Simulation summary

PET-OMat-S (machine-learned potential) run on tetragonal VOF (vanadium(III) oxyfluoride) in P4₁2₁2, tetragonal, (100)-oriented surface, 9.2 Å thick film finished: surface energy per unit area = 1.07 J/m^2